r2SCAN meta-GGA gives the (100) surface of YScAs (P4/nmm) (8.1 Å film) a density of states within about 0.2 eV of the Fermi level of 1.026 states/eV per atom.
HSE06 hybrid DFT gives the (010) face of Nb11Mo (Cmmm, no. 65) (slab thickness = 6.9 Å) a density of states within about 0.2 eV of the Fermi level of 0.978 states/eV per atom.
HSE06 hybrid DFT gives the (100) face of Ir8Cu (I4/mmm, no. 139) (slab thickness = 8.1 Å) a density of states within about 0.2 eV of the Fermi level of 0.847 states/eV per atom.
DFT (PBEsol) gives the (110) surface of CoCuAl2 (Fm-3m) (6.1 Å film) a density of states within about 0.2 eV of the Fermi level of 0.586 states/eV per atom.